Simulation summary

## Ni8As2P (space group C2/m), +1.6% biaxial strain in the (001) plane, other dimensions held
DFT-r2SCAN results
⟨d_NN⟩: 2.289 Å
smallest first-neighbour distance of phosphorus: 2.242 Å
maximum first-shell bond length around phosphorus: 2.307 Å

## PtC2O4 (space group P21/c)
DFT (LDA) results
mean atomic volume: 11.7 Å^3/atom

## Sc3LuLi4Te8 (space group C2/m)
PET-OMat-S (machine-learned potential) results
remark: without LO-TO splitting
maximum zone-center phonon frequency (no LO-TO splitting): 306 cm^-1

## VRbBr6 (space group F-43m), uniaxially strained by +1.5% along [001]
vdW-DF-cx results
E_strained − E_unstrained: 0.220 meV/atom
uniaxial tensile stress (negative in compression): 0.143 GPa

## SnIn2I6 (space group R3)
rev-vdW-DF2 results
mean atomic volume: 43.0 Å^3/atom

## In3Cs2I2Br3 (space group C2/m)
DFT-r2SCAN results
E_f: -1.23 eV/atom

## Li2Pt2La4In7Mg (space group P1), -1.5% isotropic strain within the (001) plane
BEEF-vdW results
DOS within ~0.4 eV of E_F: 0.642 states/eV per atom

## Al2Ga2InP5 (space group I-4m2)
GFN1-xTB (tight binding) results
remark: without LO-TO splitting
maximum zone-center phonon frequency (no LO-TO splitting): 397 cm^-1

## AlIn3YN5 (space group R3m)
r²SCAN+D3(BJ)-ATM results
effective mass of electrons: 0.13 m_0

## PbBPO5 (space group P3121)
DFT-HSE06 results
calculated lowest direct band-gap energy E_dir: 6.147 eV

## SnSi5N8 (space group F-43m)
DD-PBE0 results
calculated lowest direct band-gap energy E_dir: 5.039 eV

## SiO2 (space group I-42d), at 6 GPa
DFT-r2SCAN results
effective mass of electrons: 0.49 m_0
experiment: SiO2 (amorphous): electron mass = 0.5 m_e (film, tunnelling effective mass, thermally grown thin oxide, Fowler-Nordheim tunnelling)

## Al4Co2Sc3 (space group P-6), ferromagnetic order
DFT-r2SCAN results
magnetization M: 0.06 μ_B/atom

## Nb3ZrSe8 (space group R-3m)
rev-vdW-DF2 results
mean atomic volume: 23.0 Å^3/atom

## In4NPSb2 (space group R3m)
revTPSS results
remark: doubtful: it includes the strain energy of another functional's geometry
E_f: 0.20 eV/atom

## C6H2Cl2O4 (space group P21/c), -1% isotropic strain within the (001) plane
HSE06+D3 results
calculated lowest direct band-gap energy E_dir: 2.028 eV
E_strained − E_unstrained: 0.304 meV/atom
avg. in-plane stress (+ = tension): -0.223 GPa

## GaTi3C (space group Pm-3m), +3% (001) biaxial strain, out-of-plane dimension fixed
r²SCAN-L results
DOS within ~0.2 eV of E_F: 0.707 states/eV per atom
E_strained − E_unstrained: 27.71 meV/atom
avg. in-plane stress (+ = tension): 10.24 GPa

## Pt5Fe (space group C2/m), +1% isotropic strain within the (100) plane
DFT-PBEsol results
a: 11.85 Å
lattice constant b: 2.763 Å
length of lattice vector c: 5.533 Å
crystal density: 19.45 g/cm³
⟨d_NN⟩: 2.692 Å
smallest first-neighbour distance of iron: 2.676 Å

## Fe4MnV (space group F-43m), fixed VMoFe4 cell
PET-OMat-S (machine-learned potential) results
longitudinal wave velocity of the polycrystalline aggregate: 5.628 km/s
transverse elastic wave velocity in the polycrystal: 3.129 km/s
θ_D from the mean sound velocity: 452.5 K

## Al4MgCa (space group F-43m)
DFT-HSE06 results
E_f: -0.14 eV/atom

## HfAg2Ba2Se4S (space group Cm)
DFT-HSE06 results
calculated lowest direct band-gap energy E_dir: 1.233 eV

## GaAu2Mg2 (space group Immm), +3% isotropic strain within the (010) plane
LDA (VWN) results
DOS within ~0.2 eV of E_F: 0.321 states/eV per atom

## PtIrRuMo3 (space group Amm2), uniaxially strained by +2.4% along [001]
PET-OMat-S (machine-learned potential) results
mean atomic volume: 15.2 Å^3/atom

## W2TaB4 (space group Immm)
PET-MAD-S 1.6 (machine-learned potential) results
E_f: -0.53 eV/atom

## MoHf4C2N3 (space group I4mm)
DFT-HSE06 results
calculated energy gap: 0.00 eV

## MgBeZn2Te4 (space group P3m1)
DFT-r2SCAN results
effective mass of electrons: 0.17 m_0

## LaMnSbO6 (space group P312), +2% biaxial strain in the (0001) plane, other dimensions held
DFT-PBEsol results
maximum site-projected spin moment: 2.721 μB
magnetocrystalline anisotropy energy (positive for an easy axis): 0.005 meV/atom
MCA energy density (+ easy axis, − easy plane): 0.064 MJ/m³
m_L (most magnetic element): -0.024 μB
E_strained − E_unstrained: 11.61 meV/atom
avg. in-plane stress (+ = tension): 7.223 GPa

## CuNi2NbTi (space group Ama2)
MACE-MPA-0 (machine-learned potential) results
remark: without LO-TO splitting
maximum zone-center phonon frequency (no LO-TO splitting): 268 cm^-1

## Ni2RhMo7 (space group P3m1), fixed Ru7RhNi2 cell
DFT-PBEsol results
⟨d_NN⟩: 2.544 Å
average distance from the Mo site to its 12 nearest neighbors: 2.649 Å

## Sn2Fe2Ag4Se7S (space group Pm), under 4 GPa pressure
DFT-HSE06 results
calculated energy gap: 1.27 eV

## TiCo2Al (space group P4/mmm)
DFT-r2SCAN results
remark: doubtful
mean atomic volume: 12.3 Å^3/atom

## V2La2C3 (space group C2/m)
DFT-PBEsol results
E_f: -0.34 eV/atom